crystal	space group	measured	theory	remark	formation energy from the elements [eV/atom]
C4Ta2TiW	No. 65	-	HSE06 hybrid DFT	doubtful: it includes the strain energy of another functional's geometry	-0.62
Br5IRb2Zr	No. 107	-	HSE06 hybrid DFT	-	-1.78
C40 NbSi2	P6222	formation enthalpy = -32.1 kcal/mol (298 K)	r2SCAN+rVV10	-	-0.56
Ag2ZnSnS4	I-42m	-	HSE06 hybrid DFT	-	-0.47
Ga3VZn3	No. 166	-	HSE06 hybrid DFT	doubtful: it includes the strain energy of another functional's geometry	-0.12
Ge4Mn7Ti	No. 12	-	DFT-LDA	doubtful: it includes the strain energy of another functional's geometry	-0.11
Ta3Nb3Pt2	R32	-	DFT (PBEsol)	-	-0.43
CuTaN2	I41/amd	-	HSE06 hybrid DFT	-	-0.55
MgGa2S4	Cmcm	-	rMS-RPBEl	doubtful: it includes the strain energy of another functional's geometry	-0.61
S3SeTaTi	No. 156	-	HSE06 hybrid DFT	doubtful: it includes the strain energy of another functional's geometry	-1.25
YZn2Al2	I4/mmm	-	HSE06 hybrid DFT	doubtful: it includes the strain energy of another functional's geometry	-0.44
VAu	P2/m	-	HSE06 hybrid DFT	-	0.06
Al3As5In2	No. 160	-	WC	doubtful: it includes the strain energy of another functional's geometry	-0.33
Ti2TaAl3	P2/m	-	HSE06 hybrid DFT	-	-0.41
AlIn3Zn2Zr2	No. 69	-	DFT (PBEsol)	-	-0.34
AlC2RuZr4	No. 187	-	r2SCAN+SOC	-	-0.67
Mo2Si	No. 162	-	PET-OMAD-S (machine-learned potential)	-	0.29
AlCoLiV	No. 216	-	r2SCAN meta-GGA	-	-0.24
O6Sc3Y	No. 148	-	DFT (PBEsol)	-	-3.53
CCrN2Nb2	No. 71	-	r2SCAN meta-GGA	-	-0.84
Ru3Ta	No. 194	-	RPA@r2SCAN	-	-0.19
HfZr2Se3Te3	Cm	-	rVV10	-	-1.05
Hf2N2Zr	No. 160	-	DFT (PBEsol)	-	-1.51
AsGe2PSe2	No. 2	-	DFT-LDA	doubtful: it includes the strain energy of another functional's geometry	-0.05
Al6CuTa	No. 123	-	HSE06 hybrid DFT	doubtful: it includes the strain energy of another functional's geometry	-0.11
ZrAl2Si	I4/mmm	-	RPA@r2SCAN	-	-0.46
Zr2AuB2	Cmmm	-	DFT-LDA	doubtful: it includes the strain energy of another functional's geometry	-0.81
C2Ta2TiV	No. 6	-	r2SCAN-L	doubtful: it includes the strain energy of another functional's geometry	-0.64
AlO4Ta	No. 216	-	DFT (PBEsol)	-	-2.87
CoPt3Si8	No. 65	-	optB86b-vdW	-	-0.42
Au2HfZn	No. 225	-	MS0	-	-0.55
K2NiF4-type Ba2O4Ru	-	-	HSE06 hybrid DFT	-	-2.01